{"compound": "D03 triiron aluminide", "measured": "ordered moment = 1.46 μB (for Fe, Fe II site, average)", "method": "DFT (PBE)", "density of states within about 0.2 eV of the Fermi level [states/eV per atom]": 0.886, "mean Fermi velocity [10⁵ m/s]": 2.541, "spin polarisation near the Fermi level [%]": -48.28, "largest spin moment on one atom [μB]": 2.403}
{"compound": "L12 Pd3Fe", "space_group": "Pm-3m", "method": "DFT (PBE)", "elastic Debye temperature [K]": 341.4}
{"compound": "NbCoAl2", "space_group": "P4/mmm", "method": "PET-OMat-S (machine-learned potential)", "elastic constant C44 [GPa]": 101.3, "Poisson's ratio (Hill average)": 0.298, "longitudinal speed of sound in a polycrystal [km/s]": 6.572, "transverse speed of sound in a polycrystal [km/s]": 3.525, "elastic Debye temperature [K]": 479.7}
{"compound": "chalcopyrite CuAlS2", "space_group": "I-42d", "system": "+2% uniaxial strain along [100]", "measured": "unstrained CuAlS2 (I-42d): density = 3.45 g/cm³; unstrained CuAlS2 (chalcopyrite, I-42d): a = 5.323, c = 10.44 Å (298 K)", "method": "DFT (PBE)", "lattice constant c [Å]": 10.47, "density [g/cm³]": 3.401, "mean distance to the nearest neighbour [Å]": 2.295, "shortest distance from S to its first shell of neighbours [Å]": 2.283, "longest distance from S to its first shell of neighbours [Å]": 2.331, "mean transverse strain [%]": -0.721}
{"compound": "HfMoTi", "space_group": "Pnma", "system": "pressurized to 10 GPa", "method": "DFT (PBE)", "lattice constant a [Å]": 5.658, "lattice constant b [Å]": 4.466, "lattice constant c [Å]": 8.118, "density [g/cm³]": 10.44, "mean distance to the nearest neighbour [Å]": 2.730, "mean distance from the Mo site to its 9 nearest neighbours [Å]": 2.806}
{"compound": "ZnSe", "space_group": "R3m", "measured": "ZnSe (zincblende, F-43m): band gap = 2.7 eV (298 K)", "method": "DFT (PBEsol)", "computed smallest direct gap [eV]": 1.256}
{"compound": "tetragonal bismuth ferrite", "system": "biaxially strained by -0.8% in the (001) plane", "measured": "unstrained BiFeO3 (R3c): density = 8.37 g/cm³", "method": "rev-vdW-DF2", "lattice constant a [Å]": 3.685, "lattice constant c [Å]": 4.797, "density [g/cm³]": 7.976, "mean distance to the nearest neighbour [Å]": 1.993, "shortest distance from O to its first shell of neighbours [Å]": 1.858, "longest distance from O to its first shell of neighbours [Å]": 1.961}
{"compound": "hafnium disulfide", "space_group": "P21/c", "method": "SevenNet-0 (machine-learned potential)", "volume [Å³/atom]": 20}
{"compound": "DyMn2CuAl2", "space_group": "Pmma", "method": "DFT (PBE)", "energy of formation [eV/atom]": -0.1}
{"compound": "LuCo6Ge6", "space_group": "P6/mmm", "method": "r2SCAN meta-GGA", "density of states within about 0.4 eV of the Fermi level [states/eV per atom]": 0.532}
{"compound": "Zr5Co3B", "space_group": "P63/mcm", "method": "DFT (PBE)", "largest spin moment on one atom [μB]": 0.000}
{"compound": "InVC2", "space_group": "P3m1", "system": "ordered, space group P3m1, 40% unlike pairs", "method": "SevenNet-l3i5 (machine-learned potential)", "remark": "doubtful: a label or description may not fit the structure that was computed", "energy relative to the P3m1 order with 20% unlike pairs [meV/atom]": 24.12}
{"compound": "Fe3Ni3Si2", "space_group": "Pmmm", "system": "+2% biaxial strain in the (100) plane", "method": "r2SCAN meta-GGA", "net moment [μB/atom]": 1.0}
{"compound": "NbTi2Mo3N6", "space_group": "P3m1", "system": "pressurized to 2.5 GPa", "method": "DFT (PBE)", "change in volume [%]": -0.793}
{"compound": "AgFeNiAl", "space_group": "F-43m", "method": "PET-OMat-S (machine-learned potential)", "shear modulus (Hill average) [GPa]": 24.28, "Young's modulus (Hill average) [GPa]": 68.66, "elastic constant C11 [GPa]": 140.1, "elastic constant C12 [GPa]": 129.1, "elastic constant C44 [GPa]": 57.22, "Poisson's ratio (Hill average)": 0.414}
{"compound": "cubic perovskite RbPbCl3", "space_group": "Pm-3m", "system": "at 2 GPa", "method": "GLLB-SC", "hole mass (harmonic mean over directions) [m_e]": 0.188}
{"compound": "ZrNb2CN2", "space_group": "P3m1", "method": "AM05", "density of states within about 0.2 eV of the Fermi level [states/eV per atom]": 0.438}
{"compound": "Y3BiO4Se2", "space_group": "Amm2", "system": "-0.5% biaxial strain in the (010) plane", "method": "r2SCAN meta-GGA", "mean electron mass [m_e]": 0.92}
{"compound": "Hf2Co12P7", "space_group": "P-6", "system": "spins alternating (0001) planes", "method": "DFT (PBEsol)", "volume [Å³/atom]": 11}
{"compound": "Ba2CrNiO6", "space_group": "P4/mmm", "method": "DFT (PBEsol)", "net moment [μB/atom]": 0.2}
{"compound": "chalcopyrite lithium indium telluride", "space_group": "I-42d", "method": "DFT (PBE)", "shear modulus (Hill average) [GPa]": 10.69, "Young's modulus (Hill average) [GPa]": 27.86, "elastic constant C11 [GPa]": 31.47, "elastic constant C12 [GPa]": 17.42, "elastic constant C13 [GPa]": 20.01}
{"compound": "Ga5P4As", "space_group": "I-4m2", "method": "LAK", "volume [Å³/atom]": 22}
{"compound": "Al7Ga2P3As6", "space_group": "Cm", "system": "under uniaxial strain of -4.5% in the [100] direction", "method": "GLLB-SC", "mean electron mass [m_e]": 0.36}
{"compound": "lithium hexafluorobismuthate", "space_group": "R-3", "method": "DFT (PBEsol)", "remark": "without LO-TO splitting", "top optical phonon [cm-1]": 540}